Calculations on In$_{4}$PSb$_{3}$ (#38) with SevenNet-l3i5 (machine-learned potential) yield a mean atomic volume of 34.0 Å³/atom.